Task: estimate the MACE-MPA-0 (machine-learned potential) result for MgZn2O3 [Imm2].
Answer: total energy with respect to the C2 configuration with 56% unlike-atom pairs 1.033 meV/atom